Simulation summary

Within HISS, Na2ThF6 (10-10) (P321) (d_slab = 20.7 Å) is found to have a valence band maximum below the vacuum level of 10.29 eV.
Within hybrid DFT (HSE06), the (0001) surface of La2O3 (R-3c) (7.7 Å film) is found to have a valence band maximum below the vacuum level of 4.04 eV.
Sr2AsI (11-20) (R-3m) (d_slab = 18.2 Å) was studied in HISS, where its valence band maximum below the vacuum level equals 3.96 eV.
Within WC, a 2D sheet of ordered AlTe0.5Se0.5 is found to have a valence band maximum below the vacuum level of 5.27 eV.
Within HISS+SOC, the (11-20) surface of PbAl2ZrO6 (P-3m1) (5.2 Å film) is found to have a valence band maximum below the vacuum level of 5.62 eV.
Within HSE03, a 2D sheet of Mn2CoO6 (P-31m) (1-layer slab) is found to have a valence band maximum below the vacuum level of 9.48 eV.
Within MS-PBEl, ordered In0.75Ga0.25P (100) (I-42m) (d_slab = 5.8 Å) is found to have a valence band maximum below the vacuum level of 5.21 eV.
HgZn3STe3 (11-20) (P3m1) (d_slab = 10.6 Å) was studied in BEEF-vdW, where its valence band maximum below the vacuum level equals 5.30 eV.
Within DFT-PBEsol, MgLaNO (100) (Pca2_1) (d_slab = 11.4 Å) is found to have a valence band maximum below the vacuum level of 3.56 eV.
Within DFT-PBEsol, CsHg2GaSe4 (001) (I222) (d_slab = 4.6 Å) is found to have a valence band maximum below the vacuum level of 5.52 eV.
Within DFT (r2SCAN), the (100) surface of PtSnS (Pca21) (9.2 Å film) (remark: doubtful: this method may have relaxed the cell to another structure than the given one) is found to have a valence band maximum below the vacuum level of 4.80 eV.
The (001) surface of Ca2RhF8 (C2/m) (4.2 Å film) was studied in HSE12s (remark: doubtful: this k-mesh is coarse for a metal), where its valence band maximum below the vacuum level equals 10.38 eV.
Within r²SCAN+D3(BJ), Cu2HfS3 (010) (P2_1/m) (d_slab = 3.6 Å) is found to have a valence band maximum below the vacuum level of 5.51 eV.
RbKAuAs (110) (Ama2) (d_slab = 4.9 Å) was studied in vdW-DF3-opt1, where its valence band maximum below the vacuum level equals 2.58 eV.
CsKCd2Sb2 (11-20) (P-3m1) (d_slab = 9.6 Å) was studied in hybrid DFT (HSE06), where its valence band maximum below the vacuum level equals 4.03 eV.
Within DFT (r2SCAN), ordered InP0.75As0.25 (11-20) (P3m1) (d_slab = 4.2 Å) is found to have a valence band maximum below the vacuum level of 5.74 eV.
A neutral vacancy on the Br sublattice (V_Br) (next to 1 Ca and 2 Pb) in a sheet of CaPb2Br6 (27-atom simulation cell) was studied in HISS (remark: doubtful), where its valence band maximum below the vacuum level equals 5.41 eV.
The (11-20) surface of Mg2Pb3S3Se2 (R-3m) (4.0 Å film) was studied in EV93, where its valence band maximum below the vacuum level equals 4.92 eV.
Tl4InBr5 (110) (I4/m) (d_slab = 22.0 Å) was studied in DFT (r2SCAN), where its valence band maximum below the vacuum level equals 5.03 eV.
Within SG4, the (001) surface of BaTeS3 (Pnma) (11.0 Å film) is found to have a valence band maximum below the vacuum level of 4.74 eV.
Within optPBE-vdW, Sc2Zn2O5 (10-10) (P-3m1) (d_slab = 5.5 Å) is found to have a valence band maximum below the vacuum level of 6.53 eV.
Within DFT (r2SCAN), GaAl2N3 (100) (C2/m) (d_slab = 18.5 Å) is found to have a valence band maximum below the vacuum level of 4.79 eV.
The (001) surface of ScSeS (C2/m) (15.1 Å film) was studied in DFT (LDA), where its valence band maximum below the vacuum level equals 5.11 eV.
A neutral Sn-on-S antisite defect (Sn_S) (3-fold site) in a sheet of Sn2S3 (30-atom simulation cell) was studied in PBEsol+D3(BJ) (remark: doubtful), where its valence band maximum below the vacuum level equals 5.19 eV.
Y2AuP2O (110) (C2/m) (d_slab = 3.8 Å) was studied in SG4, where its valence band maximum below the vacuum level equals 5.17 eV.
A neutral vacancy on the Se sublattice (V_Se) (site 2 of 3) in a sheet of In2Ga2Se3Te (32-atom simulation cell) was studied in hybrid DFT (HSE06) (remark: doubtful), where its valence band maximum below the vacuum level equals 5.89 eV.
Within r²SCAN+rVV10, CdGeTeO6 (11-20) (P312) (d_slab = 5.1 Å) is found to have a valence band maximum below the vacuum level of 7.71 eV.
Within SCAN+rVV10, SrGaTaO5 (110) (C2/c) (d_slab = 10.4 Å) is found to have a valence band maximum below the vacuum level of 6.07 eV.
Sr2CuP2O8 (001) (C2/m) (d_slab = 18.8 Å) was studied in DFT (r2SCAN) (remark: not the ground state), where its valence band maximum below the vacuum level equals 5.87 eV.
Within DFT-PBEsol, KLiPdCl6 (11-20) (P312) (d_slab = 9.4 Å) is found to have a valence band maximum below the vacuum level of 7.15 eV.
Ba2Ta2O7 (110) (C2/m) (d_slab = 12.4 Å) was studied in DFT (r2SCAN), where its valence band maximum below the vacuum level equals 6.30 eV.
IrIn2O6 (001) (P4_2/mnm) (d_slab = 14.7 Å) was studied in hybrid DFT (HSE06), where its valence band maximum below the vacuum level equals 5.51 eV.